DFT results

crystal	space group	system	method	result
TaRh	P4/nmm	neutral O in an interstitial position, 32 atoms per supercell	DFT-LDA	density of states within about 0.4 eV of the Fermi level 0.809 states/eV per atom
Ca6SnO8	Fm-3m	O-site H (6-fold site), 1 in every 16 substituted	sX-LDA	calculated widest gap near the Fermi level 4.275 eV; calculated gap between filled and empty levels 0.000 eV
(001) HfTaGe surface	P4/nmm	film thickness 7.4 Å	r2SCAN meta-GGA	mean distance to the nearest neighbour 2.733 Å; distance between the film's outermost nuclei 4.912 Å; shortest distance between two atoms 2.711 Å
Rb2SnZn2Te4	C2/m	-	HSE06 hybrid DFT	formation energy -0.74 eV per atom
Zr2FePtSb2	I-42d	Mn substituting for Fe, 1 in 4	optPBE-vdW	net spin moment of the cell 1 μB; largest spin moment on one atom 0.966 μB
(110) MnBiO4 surface	I4_1/amd	film thickness 5.1 Å	r2SCAN meta-GGA	net magnetic moment 0.33 μB per atom
CsAgCl3	I4/mmm	neutral Cl vacancy (5-fold site), 40 atoms per supercell	r2SCAN meta-GGA	mean outward shift of the defect site's first shell of neighbours 0.077 Å; largest shift of a host atom 0.453 Å
Zr2W2C3	R-3m	W-site Mo, 1 in every 8 substituted	HISS	density of states within about 0.4 eV of the Fermi level 0.232 states/eV per atom